Formula  System  Method  Remark  Result
Mg_Ga-H complex near the a-SiO<sub>2</sub>/a-InGaZnO<sub>4</sub> interface  in the amorphous InGaZnO<sub>4</sub>, 2.7 Å away from interface 1  HSE06  one site in one model; shallow levels aren't counted  stable charge with the Fermi level at the VBM of amorphous InGaZnO4 2 e; stable charge with the Fermi level at the CBM of amorphous InGaZnO4 0.00 e
V_O+NH near the interface of amorphous Al<sub>2</sub>O<sub>3</sub> on amorphous InGaZnO<sub>4</sub>  in the amorphous InGaZnO<sub>4</sub>, 6.4 Å away from interface 1  TASK  one site in one model; shallow levels aren't counted; the passivant doesn't stay bonded at the defect; includes a wider rearrangement of the stack; its depth differs with its charge  stable charge with the Fermi level at the VBM of amorphous InGaZnO4 5 e
substitutional silicon (Si_Hf) near the interface in an amorphous HfO<sub>2</sub>-on-InGaZnO<sub>4</sub> stack, both layers amorphous  in the amorphous HfO<sub>2</sub>, 2.6 Å away from interface 1  r²SCAN  one site in one model; shallow levels aren't counted; includes a wider rearrangement of the stack  stable charge with the Fermi level at the VBM of amorphous InGaZnO4 2 e; stable charge with the Fermi level at the CBM of amorphous InGaZnO4 0.00 e